Calculated properties

We ran GGA-PBEsol on W solute at the Σ7(321)[1̄11] STGB of fcc Rh (area per solute atom of 0.81 nm²) (remark: the same calculation in r2SCAN missed its lab check) and found that its energy change on moving the solute from a substitutional site in bulk Rh to the most stable segregation site is -0.01 eV.

We ran RPBE on cobalt at the coincidence-lattice interface between the (111) face of Rh and the (001) face of TiN (areal solute density 1/1.00 nm⁻², commensurate 16:11 surface cells, θ = 4.3°, ε(TiN) = 2.4%, -0.8%) (remark: not checked against measurements; an idealized interface, with no sites tried inside the TiN) and found that its energy change on moving the solute from a substitutional site in bulk Rh to the most stable segregation site is -0.12 eV.